| crystal | space group | system | theory | result |
|---|---|---|---|---|
| InGaBr₃ | #14 | - | HSE | hole Fermi surface complexity factor (HSE06) 3.0; hole mass m_h along the lowest-mass direction with the HSE06 hybrid functional 0.99 m_e; maximum effective mass of holes over all directions with the HSE06 hybrid functional 5.49 m_e; minimum vertical separation between the two highest valence bands near the VBM (HSE06) 0.00 eV; assured N_v*K* for holes (HSE06) 3.0; assured hole density-of-states effective mass (HSE06) 3.01 m_e |
| Mg₄Ag₂Ga₅ | #10 | (203) surface plane | r²SCAN | surface energy per unit area 0.82 J/m2 |
| Sb₅Se₅S₂ | #12 | - | r²SCAN | volume per atom 28.2 Å³ per atom |
| NaErP₂S₆ | #2 | - | r²SCAN+rVV10 | volume per atom 21.8 Å³ per atom |
| MgMo₂O₇ | #14 | - | HSE | formation energy -2.16 eV/atom |
| Sc₂Mn₃RhSi₄ | #115 | - | r²SCAN | minimum anti-site pair energy 0.08 eV |
| pyroxene CaNiGe₂O₆ | - | neutral Ni vacancy (V_Ni), Ni-rich | r²SCAN+U | E_form 5.98 eV |
| Ga₇Al₂₄CrN₃₂ | #8 | - | HSE | calculated band gap 2.54 eV |